Simulation summary

1. Fe₂USi₂ (I4/mmm): DFT-PBE max. atomic moment 1.33 μB, magnetisation μ0M 0.00 T, abs(P(EF)) 0.0 %, energy of the lowest non-ferromagnetic order relative to the ferromagnetic state -13 meV per magnetic atom
2. Cs3Ag2O4 (Cmcm): r²SCAN+rVV10 max. atomic moment 0.37 μB, magnetisation μ0M 0.00 T, energy of the lowest non-ferromagnetic order relative to the ferromagnetic state -12 meV per magnetic atom
3. MnLi₂Cl₅ (C2/m): r²SCAN+U+rVV10 max. atomic moment 3.75 μB, magnetisation μ0M 0.00 T, energy of the lowest non-ferromagnetic order relative to the ferromagnetic state -37 meV per magnetic atom
4. NiMnO₅As (C2/c): r²SCAN+U max. atomic moment 3.42 μB, magnetisation μ0M 0.25 T, energy of the lowest non-ferromagnetic order relative to the ferromagnetic state -8.4 meV per magnetic atom
5. Fe₃Nb₂Si (P6₃/mmc): DFT-r2SCAN max. atomic moment 2.29 μB, magnetisation μ0M 0.00 T, abs(P(EF)) 0.0 %, energy of the lowest non-ferromagnetic order relative to the ferromagnetic state -23 meV per magnetic atom
6. Eu3BN2Br3 (R-3m): DFT-r2SCAN (remark: the magnetic order is undecided) max. atomic moment 6.73 μB, magnetisation μ0M 1.01 T, abs(P(EF)) 100 %, energy of the lowest non-ferromagnetic order relative to the ferromagnetic state 1 meV per magnetic atom
7. Rb2FeIO6 (Fm-3m): r²SCAN+rVV10 max. atomic moment 3.86 μB, magnetisation μ0M 0.00 T, energy of the lowest non-ferromagnetic order relative to the ferromagnetic state -86 meV per magnetic atom
8. Os₃FeGd₂ (R3̄m): DFT-r2SCAN max. atomic moment 7.21 μB, magnetisation μ0M 1.27 T, abs(P(EF)) 38 %, energy of the lowest non-ferromagnetic order relative to the ferromagnetic state -94 meV per magnetic atom
9. AgPtGd (Pnma): DFT-r2SCAN (remark: the magnetic order is undecided) max. atomic moment 7.06 μB, magnetisation μ0M 0.00 T, abs(P(EF)) 0.0 %, energy of the lowest non-ferromagnetic order relative to the ferromagnetic state -3 meV per magnetic atom
10. MnGdSi (P4/nmm): DFT-PBE max. atomic moment 7.09 μB, magnetisation μ0M 1.11 T, abs(P(EF)) 43 %, energy of the lowest non-ferromagnetic order relative to the ferromagnetic state -10 meV per magnetic atom; vs experiment: saturation moment per atom 1.7 μB (PbFCl type, 77 K, magnetisation)
11. Cs₃NiO₆ (P1̄): r²SCAN+U max. atomic moment 0.78 μB, magnetisation μ0M 0.00 T, energy of the lowest non-ferromagnetic order relative to the ferromagnetic state -7 meV per magnetic atom
12. CrPdAgF₆ (P4₂nm): r²SCAN+U max. atomic moment 2.44 μB, magnetisation μ0M 0.00 T, energy of the lowest non-ferromagnetic order relative to the ferromagnetic state -4 meV per magnetic atom